{"formula": "zinc metastannate", "sg": "R32", "xc": "rigid-ion Morse (force field)", "lowest optical-branch frequency at the BZ center (negative for an imaginary mode) [1/cm]": 114.0}